Q: What does strained cells' levels (r2SCAN, without spin-orbit coupling) give for Pb4S7 in C2 (temperature: 300, bands: hse06, carriers: holes, doping: 19)?
A: The valence-band deformation potential is 2.8 eV.

Q: What does strained cells' levels (r2SCAN, without spin-orbit coupling) give for Ga2Te5 in C2/m (temperature: 600, bands: hse06, carriers: holes, doping: 19)?
A: The valence-band deformation potential is 2.2 eV.

Task: estimate the strained cells' levels (r2SCAN, without spin-orbit coupling) result for Si4TeS2 in Pmn21 (temperature: 900, bands: hse06, carriers: holes, doping: 19).
Answer: valence-band deformation potential 2.7 eV

Q: What does strained cells' levels (r2SCAN, without spin-orbit coupling) give for AgSe in Pbca (temperature: 300, bands: hse06, carriers: holes, doping: 19)?
A: The valence-band deformation potential is 3.3 eV.

Q: What does strained cells' levels (r2SCAN, without spin-orbit coupling) give for AuAsTe in C2/c (temperature: 600, bands: hse06, carriers: holes, doping: 19)?
A: The valence-band deformation potential is 1.9 eV.

Q: What does strained cells' levels (r2SCAN, without spin-orbit coupling) give for Hg3ZnS4 in I-42m (temperature: 600, bands: hse06, carriers: holes, doping: 19)?
A: The valence-band deformation potential is 2.9 eV.

Task: estimate the strained cells' levels (r2SCAN, without spin-orbit coupling) result for CuHgZnInTe4 in I-4 (temperature: 900, bands: hse06, carriers: holes, doping: 19).
Answer: valence-band deformation potential 2.4 eV

Task: estimate the strained cells' levels (r2SCAN, without spin-orbit coupling) result for SnGeTe2 in Cm (temperature: 900, bands: hse06, carriers: holes, doping: 19).
Answer: valence-band deformation potential 3.0 eV

Task: estimate the strained cells' levels (r2SCAN, without spin-orbit coupling) result for CaPb4Se5 in R-3m.
Answer: valence-band deformation potential 3.2 eV

Q: What does strained cells' levels (r2SCAN, without spin-orbit coupling) give for NaSrHgBi in P4/nmm?
A: The valence-band deformation potential is 1.7 eV.

Q: What does strained cells' levels (r2SCAN, without spin-orbit coupling) give for CdAs in Pbca (temperature: 300, bands: hse06, carriers: holes, doping: 19)?
A: The valence-band deformation potential is 1.5 eV.

Q: What does strained cells' levels (r2SCAN, without spin-orbit coupling) give for AgIn5Te8 in P-42m?
A: The valence-band deformation potential is 2.0 eV.

Q: What does strained cells' levels (r2SCAN, without spin-orbit coupling) give for Be3As2 in P42/nmc (temperature: 900, bands: hse06, carriers: holes, doping: 19)?
A: The valence-band deformation potential is 2.8 eV.

Task: estimate the strained cells' levels (r2SCAN, without spin-orbit coupling) result for Ge13Te10S3 in R3 (temperature: 300, bands: hse06, carriers: holes, doping: 19).
Answer: valence-band deformation potential 3.5 eV

Q: What does strained cells' levels (r2SCAN, without spin-orbit coupling) give for InSbTeSe2 in R3m (temperature: 900, bands: hse06, carriers: holes, doping: 19)?
A: The valence-band deformation potential is 2.6 eV.

Task: estimate the strained cells' levels (r2SCAN, without spin-orbit coupling) result for Rb2Zn3Sn2Sb6 in I-43m (temperature: 600, bands: hse06, carriers: holes, doping: 19).
Answer: valence-band deformation potential 3.5 eV

Q: What does strained cells' levels (r2SCAN, without spin-orbit coupling) give for Si41C39 in P-4 (temperature: 900, bands: hse06, carriers: holes, doping: 19)?
A: The valence-band deformation potential is 2.6 eV.

Task: estimate the strained cells' levels (r2SCAN, without spin-orbit coupling) result for BaAgP in P63/mmc (temperature: 600, bands: hse06, carriers: holes, doping: 19).
Answer: valence-band deformation potential 3.2 eV

Task: estimate the strained cells' levels (r2SCAN, without spin-orbit coupling) result for Na2CuSb in Cmcm (temperature: 600, bands: hse06, carriers: holes, doping: 19).
Answer: valence-band deformation potential 1.5 eV

Task: estimate the strained cells' levels (r2SCAN, without spin-orbit coupling) result for InGa4AlN6 in Pmm2 (temperature: 300, bands: hse06, carriers: holes, doping: 19).
Answer: valence-band deformation potential 2.9 eV

Task: estimate the strained cells' levels (r2SCAN, without spin-orbit coupling) result for Sn3As4 in P-43m (temperature: 900, bands: hse06, carriers: holes, doping: 19).
Answer: valence-band deformation potential 1.4 eV

Task: estimate the strained cells' levels (r2SCAN, without spin-orbit coupling) result for AuAlGeTe4 in I-4 (temperature: 600, bands: hse06, carriers: holes, doping: 19).
Answer: valence-band deformation potential 2.5 eV

Task: estimate the strained cells' levels (r2SCAN, without spin-orbit coupling) result for Tl2PbS2 in R-3m (temperature: 900, bands: hse06, carriers: holes, doping: 19).
Answer: valence-band deformation potential 5.2 eV

Task: estimate the strained cells' levels (r2SCAN, without spin-orbit coupling) result for Ag2SiTe3 in Cc (temperature: 600, bands: hse06, carriers: holes, doping: 19).
Answer: valence-band deformation potential 2.3 eV